First-principles data

We ran HSE on interstitial H in CdSbS2Cl (Pnma) and found that its (+1/−1) transition level above the valence band is 1.79 eV and its (+1/−1) transition level below the conduction band is 0.61 eV.